{"formula": "tetragonal Mg5AgGa4", "sg": "P4/mmm, #123", "xc": "r2SCAN meta-GGA", "formation energy [eV/atom]": -0.1}
{"formula": "orthorhombic Sc5Ga2Te2", "sg": "Cmce, #64", "xc": "r2SCAN meta-GGA", "formation energy [eV/atom]": -1.0}
{"formula": "rhombohedral BiMg2InO6", "sg": "R3, #146", "xc": "r2SCAN meta-GGA", "formation energy [eV/atom]": -2.0}
{"formula": "Au2SiTe3", "sg": "Cc", "xc": "r2SCAN+rVV10", "formation energy [eV/atom]": 0.0}
{"formula": "CaLa2Te3", "sg": "P-3m1", "xc": "r2SCAN+rVV10", "formation energy [eV/atom]": -1.9}
{"formula": "cubic TiVCoAl", "sg": "F-43m, #216", "xc": "r2SCAN meta-GGA", "formation energy [eV/atom]": -0.4}
{"formula": "monoclinic C15H18O3S", "sg": "P21, #4", "xc": "r2SCAN+rVV10", "formation energy [eV/atom]": -0.2}
{"formula": "monoclinic HgInS", "sg": "C2/m, #12", "xc": "r2SCAN+rVV10", "formation energy [eV/atom]": -0.4}
{"formula": "rhombohedral Ba12Ag6Au", "sg": "R-3, #148", "xc": "r2SCAN meta-GGA", "formation energy [eV/atom]": -0.2}
{"formula": "triclinic K4Tl2S5", "sg": "P-1, #2", "xc": "r2SCAN+rVV10", "formation energy [eV/atom]": -1.0}
{"formula": "orthorhombic Y3InS6", "sg": "Cmc21, #36", "xc": "r2SCAN meta-GGA", "formation energy [eV/atom]": -2.0}
{"formula": "tetragonal Fe3Ni", "sg": "I4/mmm, #139", "xc": "r2SCAN meta-GGA", "formation energy [eV/atom]": 0.0}
{"formula": "PuSbCl6", "sg": "R-3", "xc": "r2SCAN+rVV10", "formation energy [eV/atom]": -1.7}
{"formula": "orthorhombic LiSm2MnS5", "sg": "Cmc21, #36", "xc": "r2SCAN meta-GGA", "formation energy [eV/atom]": -1.9}
{"formula": "orthorhombic Mg5Ag2Ga", "sg": "Pbam, #55", "xc": "r2SCAN meta-GGA", "formation energy [eV/atom]": -0.1}
{"formula": "monoclinic Ag3BiF8", "sg": "P2, #3", "xc": "r2SCAN meta-GGA", "formation energy [eV/atom]": -1.6}